DFT results

According to ωB97M-V//r²SCAN+rVV10, the reaction Zn* + 2 F* + DME(g) → Zn vacancy + ZnF2(DME)(g) (DME = 1,2-dimethoxyethane) at a top Zn atom (originally bonded to 4 F and 1 O) on fluorinated wurtzite ZnO(10-10) with 11.9 F/nm² (1.34 nm² supercell) (remark: not checked against measurements; the surface is metastable, as it has a lower form) has an energy change of the overall reaction per etched atom of 1.52 eV.
According to DFT-PBEsol, TiO2:Al,Ta (rutile, 1 Al_Ti + 1 Ta_Ti in 8 f.u.) (most stable configuration found, (110)-oriented film coherently strained on IrO2, Cm symmetry) (remark: not checked against measurements; for one orientation of the dopants) has a strain-induced energy change ΔE from the zero-stress state of 137.1 meV per formula unit, an average in-plane stress σ_avg (> 0 for tension) of 7.9 GPa, an in-plane film strain due to the basal lattice mismatch (positive if tensile) of -2.61 % and an in-plane misfit strain from the c lattice constant (tensile positive) of 6.96 %.
At the DFT-r2SCAN level, carbon-site hydrogen (HC) in 4H-CSi in No. 186 (4H, H_C(k), q = +1, H relaxed off-site) shows an on-site force constant of H along the softest direction of 2.4 eV/Å², an on-site force constant of H along the intermediate principal axis of 3.1 eV/Å² and a largest eigenvalue of the on-site force-constant matrix of H of 11.3 eV/Å².
At the r²SCAN+rVV10 level, tetragonal (P42/nmc) Hf0.5Zr0.5O2 with Lu on 6.25% of the cation sites and compensating vacancies on 1.56% of the O sites (stress-free, one quasi-random Hf15Zr15Lu2O63 cell) (remark: not checked against measurements) shows a min(apc, bpc, cpc) of 5.075 Å, an intermediate-length cell edge in the pseudocubic setting of 5.080 Å and a longest pseudocubic lattice constant of 5.163 Å.